First-principles data

Q: What does r2SCAN give for an extra Rh atom in amorphous sp²-bonded BN (charge state +1, ground-state site in each structural model, averaged over models) (remark: the glass is a bond-switching model; the guest binds to a flaw of the glass in some cells)?
A: The net atomic charge of Rh from Bader analysis is 0.47 e and the total magnetisation is 0.0 Bohr magnetons.

Q: What does r2SCAN give for a Ga atom (bonded to 4 O at 1.79 to 1.90 Å) in amorphous mixed oxide of indium, gallium and zinc in the atomic proportions 3:2:1 (pristine, quenched model 4) (remark: such values missed their lab check; a learned potential made the glass)?
A: The ⁷¹Ga quadrupole coupling constant (C_Q) is 22.5 MHz and the EFG asymmetry parameter η is 0.83.

Q: What does r2SCAN ΔSCF on HSE06 geometries give for a Si atom (bonded to 3 Si at 2.36 to 2.37 Å; 0.0 Å from the defect's centre; 0.6 Å into the Si from the interface) at a Si dangling bond (backed by three Si, a centre of the Pb family) (charge -1; 0.6 Å into the Si from the interface) in a stack of SiO2 on Si(111) (model 2) (remark: atoms' shifts narrowly missed their lab check; one small model of the interface; the frozen core made Si's shifts 12% too large in test molecules)?
A: The XPS binding-energy shift of Si 2p from the same atom's defect-free value is -1.51 eV.

Q: What does HSE06 give for a manganese–gold defect pair (Mn_i–Au_Si) in diamond cubic silicon (Fd-3m) (total magnetic moment 4 μB for q = 0 and 5 μB for q = -1) (remark: such values missed their lab check)?
A: The emission FWHM at 0 K for electron capture in charge state 0 is 0.10 eV and the free-to-bound emission linewidth at 0 K (hole capture in charge state -1) is 0.10 eV.

Q: What does HSE06 give for a hafnium–fluorine defect pair (Hf_La–F_O) in hexagonal lanthanum oxide (P-3m1) (ground-state configuration in each charge state) (remark: the supercell may bias an open shell's anisotropy; not checked against measurements)?
A: The formation energy shift per percent of tensile biaxial (001) strain, q = -1, at E_F = E_V is -91 meV/%, the dE_f/dε for uniaxial stress ∥ [100] (ε > 0 in tension, q = -1, E_F = E_VBM, min. over orientations) is -78 meV/% and the maximum strain derivative of the defect formation energy over orientations, uniaxial tension along [100], charge state -1, Fermi level at the VBM is 31 meV/%.

Task: estimate the ωB97X-D3(BJ) result for the transition state of the gas-phase protolysis Ti(CH3)2Cp2 + HCl → Ti(CH3)2CpCl + CpH (on the singlet potential energy surface).
Answer: absolute value of the imaginary frequency 192 cm^-1 and total Hirshfeld charge of the reactant 1 fragment 0.38 e

Task: estimate the RPBE result for the Al_Ni substitutional defect at the coincidence interface of NiSi2(111) terminated by Si and TiN(111) terminated by N (one solute atom per 0.88 nm², with TiN strained -2.8% and -2.8% to fit a 7:12 surface-cell match at 10.9° rotation) (remark: the same calculation in r2SCAN missed its lab check; an idealized interface, with no sites tried inside the TiN; the conductor would break within itself first; the fracture surfaces are metastable).
Answer: change in ideal work of separation per segregant atom, Rice-Wang thermodynamic model, segregant on the TiN fracture surface (negative if embrittling) -0.69 eV

Task: estimate the r2SCAN result for an In dangling bond (back-bonded to two P and one O) near the HfO2/In-terminated InP(001) interface (0.9 Å into the InP from interface 2, the lower cation-terminated (001) face of InP against HfO2, total charge 0, reaction: among the atoms of In• + HCl, a step that breaks Cl-H and forms In-H and In-Cl) (remark: one path at one site in one model; a more direct path may be much lower; an end point may not be fully relaxed; the path dips below its end; the reactants have a lower arrangement; only H's modes are counted, with one too many at the saddle; not checked against measurements).
Answer: zero-point energy of the transition state minus that of the reactant state, with hydrogen -0.008 eV, ZPE correction to the forward barrier (D) -0.006 eV, ΔZPE of the reverse barrier with hydrogen 0.049 eV, ΔZPE of the reverse barrier with deuterium 0.034 eV, zero-point energy correction to the reaction energy, with hydrogen -0.057 eV and ΔE_ZPE (reaction, D) -0.040 eV

Task: estimate the HSE06 result for Bi on Sn's site in rutile SnO2 (P42/mnm) (net spin 1 μB at charge 0 and 0 μB at charge -1) (remark: such barriers missed their lab check, and real ones can be far lower).
Answer: ΔE_b for electron capture, q = 0 (classical, from potential energy curves along the configuration coordinate) 0.05 eV, ΔE_b for e⁻ capture (Marcus), initial charge state 0 0.05 eV, E_b,p (classical, CC diagram, q = -1 before capture) 1.04 eV and Marcus barrier for hole capture in charge state -1 1.02 eV

Q: What does r2SCAN+rVV10 give for initially clean amorphous InGaZnO4 after adsorption of 3.4 HF/nm² (1.16 nm^2 surface supercell) (remark: a rebuilt layer, which a real surface needn't reach; one patch of a glass that a learned potential made)?
A: The mean net atomic charge (Bader) before modification, surface In that gains 2 added F neighbours is 1.84 e, the q_In from Bader analysis, averaged over surface In with 2 bonded added F, after modification is 2.04 e, the d_bb(In–O), mean over intact back bonds, before modification, surface In bonded to 2 added F is 2.123 angstrom and the average backbond length to O after the modification for surface In bound to 2 of the added F (intact backbonds only) is 2.188 angstrom.

Task: estimate the RPBE on r2SCAN geometries result for vacancy-assisted lithium migration in hexagonal Ta2AlC (P6_3/mmc) (substitutional on the Al site, paired with V_Al) (remark: not checked against measurements).
Answer: E_b(solute–vacancy), with E_b > 0 for attraction -0.13 eV

Task: estimate the PBEsol result for polar orthorhombic (Pca21) Hf0.5Zr0.5O2 with Zn on 3.12% of the cation sites and compensating vacancies on 1.56% of the O sites ((111) film at +2% biaxial strain, one quasi-random Zr16Hf15ZnO63 cell, uniform polarization reversal with oxygen crossing the cation planes, through Pbcm) (remark: the same calculation in r2SCAN+rVV10 missed its lab check; real films switch at far lower fields).
Answer: forward-switching intrinsic E_c, from the steepest gradient of the energy–polarization path 17.2 MV/cm and intrinsic switching field from the maximum slope of the energy path, backward 16.4 MV/cm

Q: What does r2SCAN give for tetragonal IrO2 (iridium oxide) (P4_2/mnm) (rutile-type, tension parallel to [110] (other stress components fully relaxed)) (remark: past the first instability in r2SCAN)?
A: The lateral strain normal to both the tensile axis and [001] at 15% elongation is -0.3 %, the lateral strain normal to both the tensile axis and [001] at 16.3% elongation is -0.3 %, the lateral strain normal to both the tensile axis and [001] at 17.5% elongation is -0.3 %, the lateral strain normal to both the tensile axis and [001] at 18.8% elongation is -0.3 % and the lateral strain normal to both the tensile axis and [001] at 20% elongation is -0.4 %.

Q: What does r2SCAN+rVV10 give for the band of the O-H stretch of hydrogen-bonded OH bonded to Hf (one mode per cell) at the reacting site after the step O-Hf(C5H5)2Cl* + H2O → O-Hf(C5H5)2(OH)* + HCl (earlier: HfCp2Cl2 binds at O-H and loses Cl as HCl) on Q³ α-cristobalite SiO2(101) surface (4.9 SiOH nm⁻²) (supercell cross-section 1.6 nm²) (remark: the product may have lower forms)?
A: The average length of the stretching bonds is 0.968 angstrom, the bond-projected interatomic force constant in Cartesian coordinates is 47.1 eV/Å² and the d_HB(H···O) is 2.16 angstrom.

Q: What does PBEsol on HSE06 geometries give for W on Hf's site in HfZrO4 (Pc) (polar orthorhombic phase, Hf and Zr in alternate (001) planes, charge -2, spin 1, about C1 symmetry, nucleus: O with 2 Zr at 1.99 to 2.10 Å and 1 W at 2.07 Å, 2.07 Å from the atom with the most spin) (remark: this charge is never the stable one; the sign means little, as η is near 1)?
A: The ¹⁷O C_Q is -1.95 MHz.

Task: estimate the HSE06 on r2SCAN+rVV10 geometries result for sphalerite-structure GaN:(Sr,Ge) with 12.5 at.% Sr and 12.5 at.% Ge relative to all cations (σ = 0, single SQS configuration, Ga36Sr6Ge6N48) (remark: not checked against measurements).
Answer: total energy difference with respect to the wurtzite phase 9.7 meV per formula unit

Task: estimate the r2SCAN on HSE06 geometries result for lanthanum incorporated on the zirconium sublattice in zircon (ZrSiO4) (charge +1, spin 1, about C1 symmetry, nucleus: Si with 4 O at 1.60 to 1.65 Å, 1.65 Å from the atom with the most spin) (remark: the defect's images may have set the spin's place).
Answer: Voronoi spin population of the atom -0.009 electrons

Q: What does r2SCAN on HSE06 geometries give for a chlorine–calcium defect pair (Cl_O–Ca_Al) in alpha-alumina (charge +1, spin 1/2, about C1 symmetry, nucleus: Al with 6 O at 1.85 to 1.97 Å, 1.87 Å from the atom with the most spin) (remark: the sign means little, as η is near 1)?
A: The ²⁷Al quadrupolar coupling constant is -1.28 MHz.

Task: estimate the rev-vdW-DF2 result for an ordered monolayer of the sulfonic acid C18H38O3S (R-SO3H → RSO3* + ½ H2, R = octadecyl) on unmodified TiN (100) surface (molecular coverage 3.2 nm⁻², 2 per periodic cell).
Answer: number of gauche defects in the chains 0 per cell, average number of bonds between adsorbate and surface, N_b 2 per molecule and bond length ⟨r(O_mol–Ti_surf)⟩ 2.10 angstrom

Task: estimate the LDA result for polar orthorhombic (Pca21) Hf0.5Zr0.5O2 with Er on 6.25% of the cation sites and compensating vacancies on 1.56% of the O sites ((001) epitaxial film, 0% biaxial strain, alloy modeled by one Hf15Zr15Er2O63 SQS, polarization reversal of 32 formula units along the lowest path found without constraints) (remark: not checked against measurements; the path passes a structure below both polar states).
Answer: polarization switching barrier 33.7 meV per formula unit

Q: What does PBEsol on HSE06 geometries give for F on C's site next to vanadium (V, which isn't a vacancy) on Si's site in 4H-SiC (P63mc) (4H polytype, charge +3, spin 1/2, on the quasi-cubic site of C and the quasi-cubic site of Si, about C1 symmetry, nucleus: Si with 4 C at 1.86 to 1.90 Å, 3.23 Å from the atom with the most spin) (remark: the isotropic part lacks core polarization)?
A: The isotropic HFCC of ²⁹Si is -11.9 MHz and the ²⁹Si anisotropic hyperfine parameter b (with A∥ = a + 2b) is -0.84 MHz.

Task: estimate the rev-vdW-DF2 result for the reaction RhO(MeCp)* → Rh(MeCp)* + O* on Rh(100).
Answer: Rh-O separation at the saddle point for the dissociating bond 2.79 angstrom, magnitude of the imaginary frequency at the transition state in the rigid-slab approximation 53 cm^-1, q_Bader(ads) at the TS -0.91 e and ZPE correction to E_a,fwd -0.03 eV

Task: estimate the HSE06 on r2SCAN geometries result for an In atom (bonded to 6 O at 2.11 to 2.30 Å) in amorphous mixed oxide of indium, gallium and zinc in the atomic proportions 5:1:6 (pristine, quenched model 6) (remark: such values missed their lab check, which had only other elements; a learned potential made the glass).
Answer: quadrupole coupling constant C_Q of ¹¹⁵In -210 MHz

Q: What does ωB97X-D3(BJ) give for the reactant complex of the gas-phase protolysis Rh(NH2)3F3 + NH3 → Rh(NH2)4F2 + HF (doublet) (remark: spin-contaminated)?
A: The entropy minus the summed entropies of the isolated reactants, all at 1 bar and 298 K is -134.6 J/(mol K), the d(H–N) of the additional bond between the reactants is 1.83 angstrom, the Mayer bond order (MBO) of the additional H–N bond linking the reactants is 0.12, the total Hirshfeld charge of the reactant 1 fragment is -0.05 e and the summed atomic spin populations Σρ_spin of the reactant 1 fragment is 1.00.

Task: estimate the r2SCAN-D4/SMD//B3LYP-D4 result for the aqueous oxidation of the Si-H bond of Si-H on the dimer of a nine-atom cage cut from Si(100) and capped with H (a cluster model of silicon) by peracetic acid with HF (3 further explicit waters, etchant at 1 mol/L, its parts already together, an alternative to the lowest path found, multistep oxidation) (remark: this method missed its lab check).
Answer: Δ‡G at 25 °C (greatest increase from the reactants or any preceding local minimum) 105.9 kJ mol⁻¹

Task: estimate the rev-vdW-DF2 result for Ir(100) with adsorbed CF4.
Answer: d_max(F-C) within the adsorbate 1.34 angstrom

Q: What does RPBE on rescaled r2SCAN geometries give for a free-standing 0.24 nm thick (110) film of cubic ScAl (Pm-3m) (1-atom-thick layer) (remark: the relaxation wasn't fully converged)?
A: The largest atomic moment, m_max is 0.18 Bohr magnetons, the lowest site magnetic moment (largest moment taken as positive) is 0.02 Bohr magnetons and the signed sum of atomic magnetic moments in the 2-atom cell is 0.20 Bohr magnetons.

Q: What does HSE06 ΔSCF on r2SCAN+rVV10 geometries give for an F atom (bonded to N of the surface) of reacted F2 (split into F (on N) and F (on Hf)) on aminated m-HfO2(001) (3.8 μ-NH2 nm⁻², 3.8 μ-OH nm⁻²) (surface coverage 0.95 nm⁻²) (remark: its lab check passed, but had no case like this; the surface is metastable, as it has a lower form; other products may be lower; less sure, as electrons probably drifted into a level that the hole pulls down)?
A: The F 1s core-level binding energy (CLBE, from the surface's pre-adsorption vacuum level, aligned to one measured peak) is 691.61 eV.

Q: What does r2SCAN+rVV10 give for polar orthorhombic (Pca21) Hf0.5Zr0.5O2 with Se on 3.12% of the anion sites (stress-free, one quasi-random Hf16Zr16O62Se2 cell, uniform polarization reversal through the tetragonal structure) (remark: the tetragonal structure is distorted)?
A: The volume per cation at the transition state is 35.07 Å3 and the calculated VBM–CBM gap (at the transition state) is 2.7 eV.

Q: What does RPBE//r2SCAN+rVV10 give for the reaction AsH2C(CH3)3(g) → AsHC(CH3)3* + H* (dissociative adsorption) at the two atoms of one dimer (bare Ge and bare Ge) on Ge(001)-(2×1) with all other surface sites capped by Cl (periodic surface cell, 2.56 nm²) (remark: not checked against measurements)?
A: The precursor-state adsorption energy before reaction (negative = bound) is -0.76 eV and the overall reaction energy, from the separated reactants to the product is -0.56 eV.

Task: estimate the r2SCAN+rVV10 result for a tetragonal P4mm BaTiO3(001) ferroelectric capacitor with Fe(001) electrodes under short-circuit boundary conditions (16 cation planes thick, ending in TiO2 below and BaO above, bcc Fe strained to fit the film, abrupt single-domain model, polarized away from the top interface, planes counted from the interface that the polarization points away from) (remark: not checked against measurements).
Answer: layer-projected DOS at the Fermi energy, cation layer 1 0.018 per eV per cation, layer-projected DOS at the Fermi energy, cation layer 2 0.21 per eV per cation, layer-projected DOS at the Fermi energy, cation layer 3 0.0019 per eV per cation, layer-projected DOS at the Fermi energy, cation layer 4 0.085 per eV per cation, layer-projected DOS at the Fermi energy, cation layer 5 0.0011 per eV per cation and layer-projected DOS at the Fermi energy, cation layer 6 0.088 per eV per cation

Task: estimate the RPBE on rescaled r2SCAN geometries result for the Mg-C pair (Mg on Ru's site and interstitial C) in hexagonal Ru (ruthenium) (P6_3/mmc) (96-site supercell, pair separation 2.11 Å, 4 common host neighbors, C coordinated by 5 Ru) (remark: not checked against measurements; the interaction reaches far, so further shells and periodic images may matter).
Answer: E_bind (> 0 attractive, < 0 repulsive) 0.289 eV